DFT results

Compound	Space group	Case	Functional	Result	measured
HP2-SiS2	P21/c	-	r²SCAN	highest phonon frequency 626 cm-1; highest longitudinal phonon frequency at gamma 626 cm-1; mean phonon frequency 306 cm-1; Debye temperature of the mean phonon frequency 586 K; widest phonon gap 46 cm-1; zero point energy 56.8 meV/atom	-
vasilite (Pd16S7)	-	-	r²SCAN	electron phonon coupling lambda 0.58; three lowest branches share of lambda 13 %; superconducting temperature 1.7 K; superconducting temperature anisotropic 1.8 K; superconducting temperature by McMillan's formula 2.0 K; superconducting temperature by Allen and Dynes formula 2.1 K	superconducting temperature = 1.63 K (cubic, nominal Pd2.2S)
trigonal BiO6RuTi	P312, no. 149	300 K	r²SCAN	lattice thermal conductivity (a) 2.8 W/(m K); lattice thermal conductivity (b) 2.8 W/(m K); lattice thermal conductivity (c) 2.3 W/(m K)	-
SrAl2(PO4)2F2	P212121	electrons	r2SCAN+SOC	Seebeck coefficient at 900 K (doping 1e+18 per cm³) -582 μV/K; Seebeck coefficient at 900 K (doping 1e+19 per cm³) -385 μV/K; Seebeck coefficient at 900 K (doping 1e+20 per cm³) -194 μV/K; Seebeck coefficient at 900 K (doping 1e+21 per cm³) -60 μV/K	-
monoclinic GeNi2Si	P21/m, no. 11	-	r²SCAN	electron phonon coupling lambda 0.23; three lowest branches share of lambda 25 %; superconducting temperature 0.00 K; superconducting temperature anisotropic 0.00 K; Sommerfeld coefficient with phonon enhancement 3.1 mJ/(K² mol of formula units); states of both spins at Fermi level 0.27 per eV per atom	-
rhombohedral BaO11P2Ta2	R-3m, no. 166	-	r²SCAN	nearest neighbours (P–O) 1.50 Å; nearest neighbours (Ta–O) 1.88 Å; nearest neighbours (Ba–O) 2.94 Å	-
Sr3Al2Ge4	C2/m	holes	HSE06+SOC	Seebeck coefficient at 600 K (doping 1e+18 per cm³) -5 μV/K; Seebeck coefficient at 600 K (doping 1e+19 per cm³) 16 μV/K; Seebeck coefficient at 600 K (doping 1e+20 per cm³) 94 μV/K; Seebeck coefficient at 600 K (doping 1e+21 per cm³) 54 μV/K	-
Bi4In2S9	P-3c1	at 300 K	r2SCAN+rVV10	cubic forces at classical thermal displacements percent of harmonic 20; four phonon percent of heat carrying phonons scattering 9; tunnelling percent of conductivity 34	-